Q: What does r²SCAN give for a neutral missing O atom in La1 O9 Ta3 (space group Pnma, orthorhombic) (8d site (0.03, 0.03, 0.16), O-rich conditions)?
A: The formation energy E$_{f}$ is 5.12 eV.

Task: estimate the r²SCAN result for a neutral missing Hf atom in antipolar orthorhombic hafnium oxide (μ_Hf at the Hf-rich limit).
Answer: formation energy E$_{f}$ 16.19 eV

Task: estimate the r²SCAN result for a neutral missing O atom in tetragonal zinc orthotitanate (8d site (0.02, 0.26, 0.25), O-rich conditions).
Answer: formation energy E$_{f}$ 4.67 eV

Task: estimate the r2SCAN+rVV10 result for a neutral missing As atom in As2 Ba2 Zn1 (space group Ibam, orthorhombic) (μ_As at the As-rich limit).
Answer: formation energy E$_{f}$ 3.30 eV

Task: estimate the r²SCAN result for a neutral missing In atom in Heusler MgNi$_{2}$In (μ_In at the In-rich limit) (remark: ends as Ni on In's site beside a vacancy of Ni).
Answer: formation energy E$_{f}$ 1.47 eV

Task: estimate the r²SCAN result for a neutral Pt vacancy in LaPt5 (space group P6/mmm) (site 2c at 1/3 2/3 0, Pt-rich).
Answer: formation energy E$_{f}$ 1.06 eV

Task: estimate the r²SCAN result for a neutral C vacancy in Ti7TaC8 (space group Fm-3m) (site 8c at 0.25 0.25 0.25, C-rich).
Answer: formation energy E$_{f}$ 0.56 eV

Q: What does r²SCAN give for a neutral Ni vacancy in Ni20AlB14 (space group Fm-3m) (site 48h at 0 0.17 0.17, Ni-rich)?
A: The formation energy E$_{f}$ is 1.18 eV.

Task: estimate the r²SCAN result for a neutral S vacancy in Sc6P3Se2S (space group C2/m) (S-rich).
Answer: formation energy E$_{f}$ 4.61 eV

Task: estimate the r²SCAN result for a neutral missing Sr atom in Au2 Sn2 Sr1 (space group P4/nmm, tetragonal) (μ_Sr at the Sr-rich limit).
Answer: formation energy E$_{f}$ 3.44 eV

Task: estimate the r2SCAN+rVV10 result for a neutral missing Cu atom in Cd1 Cu2 Sn1 Te4 (space group I-42m, tetragonal) (μ_Cu at the Cu-rich limit).
Answer: formation energy E$_{f}$ 0.16 eV

Q: What does r²SCAN give for a neutral missing B atom in cubic boron arsenide (space group F-43m, cubic) (μ_B at the B-rich limit)?
A: The formation energy E$_{f}$ is 2.85 eV.

Q: What does r²SCAN give for a neutral missing Y atom in zircon-type yttrium phosphate (μ_Y at the Y-rich limit)?
A: The formation energy E$_{f}$ is 17.02 eV.

Task: estimate the r²SCAN result for a neutral missing Se atom in Bi2 O2 Se3 Sr2 (space group C2/m, monoclinic) (Wyckoff position 4i (0.37, 0, 0.29), Se-rich limit).
Answer: formation energy E$_{f}$ 2.34 eV

Task: estimate the r2SCAN+rVV10 result for a neutral missing As atom in Al2 As4 Sr3 (space group C2/c, monoclinic) (8f position, fractional coordinates 0.16, 0.08, 0.57, arsenic-rich environment).
Answer: formation energy E$_{f}$ 3.56 eV

Q: What does r²SCAN give for a neutral S vacancy in Ag2ZnGeS4 (space group Pmn21) (site 2a at 0 0.38 0.84, S-rich)?
A: The formation energy E$_{f}$ is 1.69 eV.